Simulation summary

Calculations on Sc4Ti3O12 [P1] with r2SCAN + spin-orbit coupling yield a r2SCAN band gap with spin-orbit coupling of 3.31 eV.
Calculations on Sr₂PdZrO₆ (strontium palladium zirconium oxide) [P2₁/c, No. 14] with r2SCAN + spin-orbit coupling yield a r2SCAN band gap with spin-orbit coupling of 1.59 eV.